First-principles data

| compound | functional | remark | minimum energy thermochemically required for the reaction at 0 K [eV] |
|---|---|---|---|
| F⁻ + TeF⁺ ion-pair channel of gas-phase TeF₂ under electron impact | ωB97M-V//ωB97X-D3(BJ) | not checked against measurements | 9.47 |